| formula | method | remark | energy change on adsorbing a free atom at the step's foot (negative if bound) [eV] |
|---|---|---|---|
| a single Ru adatom at a B step (with a triangular microfacet), with Al in every third site of its edge, of Ru(0001) | r²SCAN+rVV10 | this method missed its lab check on metal adatoms; the program warned about an electronic state; functionals disagree on its spin; the slab's magnetism may be an artefact; the added element's arrangement is assumed | -5.801 |
| adsorbed Mo monomer at a type-B step (triangular microfacet) on Au(111) | r²SCAN+rVV10 | this method missed its lab check on metal adatoms; the adatom is metastable, as it's lower once it enters or rearranges the surface | -3.439 |
| isolated Mo adatom at the A-type step (square microfacet) of Rh(111) | r²SCAN+rVV10 | this method missed its lab check on metal adatoms; the adatom is metastable, as it's lower once it enters or rearranges the surface; the slab's magnetism may be an artefact | -5.824 |
| single Ir adatom at a B-type step on Ir(111) with 50% Ti in the edge row, at every other site | r²SCAN+rVV10 | this method missed its lab check on metal adatoms; the adatom is metastable, as it's lower once it enters or rearranges the surface; the added element's arrangement is assumed | -6.684 |
| single Cu adatom at a close-packed step on Cu(100) with Ag in every other edge site | RPBE | the same calculation in r2SCAN+rVV10 missed its lab check on metal adatoms; the adatom is metastable, as it's lower once it enters or rearranges the surface; the added element's arrangement is assumed | -2.853 |
| isolated Au adatom at the A-type step (square microfacet) of Al(111) | r²SCAN+rVV10 | this method missed its lab check on metal adatoms | -4.525 |
| single Mo adatom at a close-packed step on Mo(110) with Ti in every other edge site | RPBE | the same calculation in r2SCAN+rVV10 missed its lab check on metal adatoms; the adatom is metastable, as it's lower once it enters or rearranges the surface; the added element's arrangement is assumed | -5.304 |
| single Ru adatom at a densely packed step edge of Ta(110) | r²SCAN+rVV10 | this method missed its lab check on metal adatoms; the program warned about an electronic state; the slab's magnetism may be an artefact | -7.487 |
| a single Ag adatom at a close-packed step of W(110) | RPBE | the same calculation in r2SCAN+rVV10 missed its lab check on metal adatoms | -2.548 |